DFT results

Calculations on an O atom (bonded to 2 Ga and 1 Zn; to 1 In, 2 Ga and 1 Zn without the defect; 3.83 Å from the defect) at interstitial H (charge -1; as a hydroxyl; nearest metals Ga at 2.4 Å, Ga at 2.5 Å, Zn at 2.8 Å, Ga at 2.9 Å and Ga at 3.1 Å) in amorphous InGaZnO4 with r²SCAN (remark: such values missed their lab check; a learned potential made the glass; metals trap two of the electrons, and in HSE06 such forms are almost never as stable as charge +1) yield a ¹⁷O quadrupolar coupling constant C_Q of 5.10 MHz and an asymmetry parameter of the nuclear quadrupole interaction of 0.41.